DFT results

A cobalt interstitial defect (Coᵢ) in monoclinic hafnium dioxide (charge 0, spin 1/2, about C1 symmetry, nucleus: Hf with 7 O at 2.06 to 2.28 Å and 1 Co at 2.71 Å, 2.71 Å from the atom with the most spin) was studied in PBEsol on HSE06 geometries (remark: hardly checked against measurements for such a metal; the orbital term is left out, and may be large; the isotropic part lacks core polarization), where its isotropic ¹⁷⁷Hf hyperfine coupling a equals -3.85 MHz and its axial ¹⁷⁷Hf hyperfine coupling b (A∥ = a + 2b) equals -1.48 MHz.
Within DD-PBE0 on HSE06 geometries, interstitial O next to interstitial O in HfZrO4 in Pc (polar orthorhombic phase, Hf and Zr in alternate (001) planes, charge -1, spin 1/2, about C1 symmetry, nucleus: Hf with 7 O at 2.06 to 2.24 Å, 2.06 Å from the atom with the most spin) (remark: this charge is never the stable one; the isotropic part lacks core polarization) is found to have an isotropic ¹⁷⁷Hf hyperfine coupling a of -11.3 MHz and an axial ¹⁷⁷Hf hyperfine coupling b (A∥ = a + 2b) of -0.41 MHz.
A vacancy of Si in HfSiO4 in I41/amd (charge 0, spin 1, about C1 symmetry, nucleus: Hf with 8 O at 1.97 to 2.36 Å, 4.19 Å from the atom with the most spin) was studied in PBEsol on HSE06 geometries (remark: a lower, rearranged state exists; the state is in doubt; the isotropic part lacks core polarization), where its isotropic ¹⁷⁷Hf hyperfine coupling a equals 8.35 MHz and its axial ¹⁷⁷Hf hyperfine coupling b (A∥ = a + 2b) equals 0.92 MHz.